DFT results

[r2SCAN] Na3Sm2(BO3)3 (space group Ima2): ε∞ = 3.00, min ω_opt(Γ) = 69 1/cm, max. Gamma-point phonon frequency (incl. LO/TO splitting) = 1398 1/cm, average frequency ω_avg of the polar lattice vibrations = 106 1/cm
[r2SCAN] weberite-type La3O7Ta: ε∞ = 4.48, min ω_opt(Γ) = -32 1/cm, max. Gamma-point phonon frequency (incl. LO/TO splitting) = 844 1/cm
[r2SCAN] FIN2Sr4 (space group R-3m): ε∞ = 4.72, min ω_opt(Γ) = 44 1/cm, max. Gamma-point phonon frequency (incl. LO/TO splitting) = 445 1/cm, average frequency ω_avg of the polar lattice vibrations = 119 1/cm
[r2SCAN] BiO6ScSr2 (space group R-3): ε∞ = 4.39, min ω_opt(Γ) = -33 1/cm, max. Gamma-point phonon frequency (incl. LO/TO splitting) = 714 1/cm
[r2SCAN] Be(SeCN)2 (space group Fdd2): ε∞ = 3.01
[r2SCAN] CsGaO2 (space group I-42d): ε∞ = 3.33, min ω_opt(Γ) = 66 1/cm, max. Gamma-point phonon frequency (incl. LO/TO splitting) = 818 1/cm
[r2SCAN] Bi2PbSe4 (space group R-3m): ε∞ = 16.05
[r2SCAN] AgScP2S6 (space group P-31c): ε∞ = 6.14
[r2SCAN] F10Hg3O4STa2 (space group Fdd2): ε∞ = 3.27
[r2SCAN] double perovskite Cl6Cs2NaY: ε∞ = 2.70
[r2SCAN] BiNbO6Sr2 (space group R3): ε∞ = 4.49, min ω_opt(Γ) = 50 1/cm, max. Gamma-point phonon frequency (incl. LO/TO splitting) = 767 1/cm
[r2SCAN] BaMgScF7 (space group Amm2): ε∞ = 2.32, min ω_opt(Γ) = 47 1/cm, max. Gamma-point phonon frequency (incl. LO/TO splitting) = 636 1/cm, average frequency ω_avg of the polar lattice vibrations = 93 1/cm
[r2SCAN] two-layer pseudowollastonite (CaO3Si) (space group C2/c): ε∞ = 2.72, min. optical phonon freq. = 77 1/cm, max. Gamma-point phonon frequency (incl. LO/TO splitting) = 1171 1/cm, reciprocal effective permittivity for polarons (1/ε∞ − 1/ε0) = 0.259
[r2SCAN] LuAuTe2 (space group P-421m): ε∞ = 12.77, min ω_opt(Γ) = 7 1/cm, highest phonon frequency = 162 1/cm
[HSE06] Ca2F6Ra (space group Immm): ε∞ = 2.18, min. optical phonon freq. = 95 1/cm, highest phonon frequency = 414 1/cm
[r2SCAN] CuNaTe (space group P4/nmm): ε∞ = 7.50
[r2SCAN] Cl3MgTl (space group Pnma): ε∞ = 3.56
[PBEsol] ordered K0.5Na0.5BO2 (space group R3): ε∞ = 2.46, min ω_opt(Γ) = 54 1/cm, max. Gamma-point phonon frequency (incl. LO/TO splitting) = 1529 1/cm, reciprocal effective permittivity for polarons (1/ε∞ − 1/ε0) = 0.294
[HSE06] B2CaO6Si (space group R-3): ε∞ = 2.89, min ω_opt(Γ) = 193 1/cm, max. Gamma-point phonon frequency (incl. LO/TO splitting) = 1459 1/cm
[r2SCAN] BrKO3 (space group R3m): ε∞ = 2.76, min ω_opt(Γ) = 98 1/cm, max. Gamma-point phonon frequency (incl. LO/TO splitting) = 841 1/cm, average frequency ω_avg of the polar lattice vibrations = 120 1/cm
[r2SCAN] potassium sodalite (Al3ClK4O12Si3): ε∞ = 2.20, min ω_opt(Γ) = 55 1/cm, max. Gamma-point phonon frequency (incl. LO/TO splitting) = 1113 1/cm, average frequency ω_avg of the polar lattice vibrations = 215 1/cm
[r2SCAN] KZnScSe3 (space group P21/m): ε∞ = 5.50
[r2SCAN] Na2LiAlF6 (space group P21/c): ε∞ = 1.91
[r2SCAN] Au2CuKS2 (space group P2/c): ε∞ = 5.80, min. optical phonon freq. = 28 1/cm, max. Gamma-point phonon frequency (incl. LO/TO splitting) = 391 1/cm, K vibrational wavenumber (in phase with its own images) = 75 1/cm
[r2SCAN] Cl3LiTe2 (space group C2/m): ε∞ = 5.90
[r2SCAN] BiO2SSc (space group P3m1): ε∞ = 7.54, min ω_opt(Γ) = 114 1/cm, max. Gamma-point phonon frequency (incl. LO/TO splitting) = 578 1/cm
[r2SCAN] O7Pr2Sc2Sr (space group I4/mmm): ε∞ = 4.36, min. optical phonon freq. = -29 1/cm, max. Gamma-point phonon frequency (incl. LO/TO splitting) = 734 1/cm, greatest of the three principal refractive indices = 2.11, max. principal BEC of Sc = 4.02 e
[r2SCAN] P2SrZn2 (space group P-3m1): ε∞ = 9.55
[r2SCAN] HfMo2O8 (space group I-4m2): ε∞ = 4.04, min ω_opt(Γ) = 51 1/cm, max. Gamma-point phonon frequency (incl. LO/TO splitting) = 991 1/cm
[r2SCAN] BrLuS (space group Pmmn): ε∞ = 4.32
[r2SCAN] CuAuH2S2 (space group Cmme): ε∞ = 5.69
[r2SCAN] Ba2PtTe (space group Fm-3m): ε∞ = 11.34